gas-phase ligand exchange between Hf(C2H5)2F2 and Zn(C2H5)2 to form Hf(C2H5)3F and Zn(C2H5)F was studied in ωB97X-D3(BJ), where its r(Hf–F) of the reacting bond in the first reactant equals 1.92 Å, its Mayer bond order of the first reactant's reacting hafnium–fluorine bond equals 0.98, its Hirshfeld charge of Hf in the first reactant equals 0.86 e, its reacting Zn-C bond distance in reactant 2 equals 1.96 Å, its Mayer bond index for the Zn-C bond that reacts in the second reactant equals 0.97 and its q(Zn) (Hirshfeld, second reactant) equals 0.48 e.
the gas-phase ligand exchange Hf(C2H5)F3 + Zn(C2H5)2 → Hf(C2H5)2F2 + Zn(C2H5)F was studied in ωB97X-D3(BJ), where its r(Hf–F) of the reacting bond in the first reactant equals 1.91 Å, its Mayer bond order of the first reactant's reacting hafnium–fluorine bond equals 0.97, its Hirshfeld charge of Hf in the first reactant equals 0.95 e, its reacting Zn-C bond distance in reactant 2 equals 1.96 Å, its Mayer bond index for the Zn-C bond that reacts in the second reactant equals 0.97 and its q(Zn) (Hirshfeld, second reactant) equals 0.48 e.